PdSnTe [F$\bar{4}$3m, No. 216] by PBEsol -> softest optical mode frequency at q = 0 (negative if unstable) 109.7 cm^-1